Calculated properties

formula  symmetry  method  shear elastic modulus [GPa]  Young's modulus [GPa]  expt.
Ni4Cu7Zn  P63  r²SCAN  67  178  -
Pd$_{4}$PtZnI  P4/mmm, No. 123  r²SCAN  33  90  -
Ti2HSe  P4/nmm  r²SCAN+rVV10  50  121  -
CuGeO$_{3}$  C2/m, No. 12  r²SCAN+U+rVV10  35  93  -
Sc2Ti6WN9  R3m  r²SCAN  182  449  -
Pb12Ti11TcO35F  P4mm  r²SCAN  44  111  -
BaCu  P6$_{3}$/mmc, No. 194  r²SCAN+rVV10  7.4  19.6  -
Zr$_{2}$W$_{7}$Cu$_{3}$  P4/mmm, No. 123  r²SCAN  94  246  -
V$_{2}$Mo$_{3}$O$_{14}$  P2$_{1}$/m, No. 11  r²SCAN  45  116  -
BaY$_{2}$O$_{4}$  Pnma, No. 62  r²SCAN  64  163  Young's modulus 108 GPa (orthorhombic)
SrRuSi  P4/nmm, No. 129  r²SCAN+rVV10  28  67  -
Bi2OS2  Pnma  r²SCAN+D4  14  37  -
TaNbS  P4/mmm, No. 123  r²SCAN  51  122  -
KBe6I13  R-3  r²SCAN+rVV10  6  16  -
La$_{4}$Os$_{12}$Ir$_{3}$As$_{49}$  R$\bar{3}$, No. 148  r²SCAN  90  222  -
ordered SrTe$_{0.5}$S$_{0.5}$  R$\bar{3}$m, No. 166  r²SCAN+rVV10  29  70  -
Ta$_{3}$Ru$_{8}$Sn$_{5}$  P4/mmm, No. 123  r²SCAN  94  248  -
MAX-phase Ti$_{2}$GaN  -  r²SCAN  120  292  -
RhSbTe  Pnma, No. 62  r²SCAN  39  102  -
LaPd$_{4}$As$_{2}$  P4$_{2}$/mnm, No. 136  r²SCAN  43  117  -
Ba4MnRh4Cu  P2/m  r²SCAN  11  28  -
Mg$_{2}$Zr$_{2}$C  P$\bar{3}$m1, No. 164  r²SCAN  44  110  -
TaNiPd$_{4}$Au$_{4}$  C2/m, No. 12  r²SCAN  50  138  -
KLa$_{7}$Pt$_{2}$Rh$_{2}$Te$_{6}$  P$\bar{3}$m1, No. 164  r²SCAN+D4  19  51  -
Ti$_{12}$O$_{25}$  C2/m, No. 12  r²SCAN  70  188  -
TiWFe$_{4}$Al$_{2}$  I4$_{1}$/amd, No. 141  r²SCAN  163  398  -
trirutile-type MnSb$_{2}$O$_{6}$  -  r²SCAN  89  232  -
inverse spinel MgIn$_{2}$S$_{4}$  Imma, No. 74  r²SCAN+rVV10  29  77  -
VW$_{11}$O$_{33}$  P1, No. 1  r²SCAN+U  69  179  -
AgBiO$_{2}$  R$\bar{3}$m, No. 166  r²SCAN+rVV10  17  47  -
CsLa$_{4}$As$_{2}$Te$_{3}$  R$\bar{3}$m, No. 166  r²SCAN  25  63  -
Sr$_{4}$As$_{2}$O  I4/mmm, No. 139  r²SCAN+rVV10  37  90  -